DFT results

## LiBaN [P6₃/mmc, No. 194]
GGA-PBE results
net magnetic moment: 0.00 μB per atom

## Cs₂Sn₂S₃ [I2₁3, No. 199]
r2SCAN+rVV10 results
net magnetic moment: 0.00 μB per atom

## B2 YMg [Pm-3m]
r²SCAN results
net magnetic moment: 0.00 μB per atom

## CaCo₂Si₂ [I4/mmm, No. 139]
GGA-PBE results
net magnetic moment: 0.00 μB per atom